First-principles data

Formula & Case & Method & Mean molybdenum-molybdenum bond length to the surface before the kick [angstrom] & Average Br-Mo bond length to the surface before the kick [angstrom] & pre-kick Mo-Br bond length in the group [angstrom] & Total Bader charge of the group before recoil [e] & Initial Bader charge of the Mo recoil atom [e] & Average QTAIM charge of the Mo atoms directly bonded to it before the impulse [e] \\
\hline
Br/Mo(110) at a coverage of 4.8 atoms/nm² & recoil ejection of MoBr from the surface, kick along the outward normal to the group MoBr as a whole with ligands that it shared with its neighbours, which has 10 Mo-Mo and 2 Br-Mo bonds to the surface and whose Mo lies 2.13 Å below the highest atom, 0.84 nm² cell at 0 K & DFT (r2SCAN) & 2.87 & 2.71 & 2.72 & -0.42 & 0.11 & 0.10 \\